Calculated properties

crystal; space group; case; functional; remark; total magnetic moment per atom [μB per atom]
tetragonal MoCo8; I4/mmm; (001) face, 3.5 Å film; BEEF-vdW; doubtful; 1.28